First-principles data

FePSe in P2₁/c, uniaxial strain ε = -0.75% along [001] by rSCAN → computed smallest direct gap 0.790 eV
In2Sb2S3Te3 in P2/m by rev-vdW-DF2 → density of states within about 0.2 eV of the Fermi level 0.228 states/eV per atom
ReNiS₄ in Cmmm by PET-OMat-S (machine-learned potential) → lowest optical phonon at the zone centre (negative if imaginary) -81.41 cm⁻¹
melilite-type CdBa₂Ge₂O₇, at the lattice parameters of Ba₂CuGe₂O₇ by DFT-PBEsol → computed band gap 3.09 eV
SnRh₂Np₂ in P4/mbm, uniaxial strain ε = +3% along [001] by PBEsol+SOC → magnetic moment 1.12 μB/atom
TiSSe in Cm, at the lattice parameters of VSSe by r2SCAN+D3(BJ) → mean distance to the nearest neighbour 2.422 Å, mean distance from the Ti site to its 6 nearest neighbours 2.455 Å
C₈H₅IN₂O₆ in P1̄ by DFT (LDA) (remark: doubtful: it includes the strain energy of another functional's geometry) → formation energy -0.34 eV/atom
PdCo in P4/nmm by DFT (LDA) (remark: doubtful) → magnetocrystalline anisotropy (positive for an easy axis) -0.070 meV/atom, magnetocrystalline anisotropy per volume (positive for an easy axis) -0.915 MJ/m³
beta-mercuric sulfide in F4̄3m by r2SCAN+D3(BJ) → formation energy -0.24 eV/atom [experimental value: formation enthalpy = -53.6 kJ/mol, or -0.278 eV/atom (metacinnabar, 298.15 K)]
W₂Mg₃N₆ in I4/mmm by DFT-r2SCAN → density of states within about 0.4 eV of the Fermi level 0.067 states/eV per atom
Y2ZrC3 in P-3m1 by WC → density of states within about 0.2 eV of the Fermi level 0.622 states/eV per atom
Ni2AgCu3Al2 in R3m by DFT (LDA) → computed band gap 0.00 eV
InRu₂Ta in Fm3̄m by OFR2 → mean Fermi velocity 2.504 10⁵ m/s
CdPb₂S₃ in I4/mmm by DFT-r2SCAN → volume 25.0 Å³/atom
ZrMo₂O₈ (zirconium molybdate) in P3̄m1, uniaxial strain ε = -1% along [11̄00] by HSE06+D3 → computed band gap 4.72 eV
SbGa₃Se₆ in P2₁/m, at the lattice parameters of SbAs₃Se₆ by rev-vdW-DF2 → electron effective mass 0.23 m_e
V₄TaZr in Cm by DFT-HSE06 (remark: doubtful: it includes the strain energy of another functional's geometry) → energy relative to the Pmma order 3.025 meV/atom
BaCu4P2 in R-3m by BEEF-vdW → density of states within about 0.2 eV of the Fermi level 0.247 states/eV per atom
TiCr₂CoSe₆ in R3 by DFT-r2SCAN → volume 19.5 Å³/atom
AgBaPSe₄ in I4̄ by MGGAC → electron effective mass 2.95 m_e
InZn₂Sb₂ in I4/mmm, (110) in-plane biaxial strain of +2.4% by r2SCAN+SOC → density of states within about 0.2 eV of the Fermi level 0.307 states/eV per atom, energy relative to the unstrained cell 2.133 meV/atom, mean in-plane stress, positive in tension 0.664 GPa
SrBPO₅ (strontium borophosphate) in P3₂21, at the lattice parameters of BaBPO₅ by DFT-HSE06 → computed band gap 6.92 eV
ScO2 in I41/amd by HISS → computed band gap 0.00 eV
Y3Ni2MnAl3 in P-62m by SevenNet-0 (machine-learned potential) → lowest optical phonon at the zone centre (negative if imaginary) 88.10 cm⁻¹
Au₂Mo₃ in I4/mmm by DFT-HSE06 → density of states within about 0.2 eV of the Fermi level 0.432 states/eV per atom, shear modulus (Hill average) 74.01 GPa, Young's modulus (Hill average) 195.8 GPa, elastic constant C11 240.4 GPa, elastic constant C12 176.4 GPa, elastic constant C13 134.3 GPa
CaZrO₃ (calcium zirconium oxide) in P4/mbm by DFT (LDA) (remark: doubtful) → hole mass (harmonic mean over directions) 0.730 m_e
CoPb₂SbO₆ in Fm3̄m by PBEsol+SOC → density of states within about 0.2 eV of the Fermi level 0.594 states/eV per atom, largest spin moment on one atom 2.763 μB, largest orbital moment on one atom, in size 0.116 μB
α-oxygen, uniaxial strain ε = +1% along [010] by BEEF-vdW → volume 18.6 Å³/atom
Pd₃Sc₂Y in P4/mmm, (001) in-plane biaxial strain of +1.6% by TASK → density of states within about 0.2 eV of the Fermi level 0.549 states/eV per atom
HfTi7O16 in P1, +2% uniaxial strain along [001] by DFT-PBEsol → volume 11.0 Å³/atom
W₅Ta in C2/m by DFT-HSE06 → computed band gap 0.00 eV
Sr₄Ba₂N₃H₃ in C2/m, (010) in-plane biaxial strain of +0.5% by HSE03 (remark: doubtful) → hole mass (harmonic mean over directions) 1.746 m_e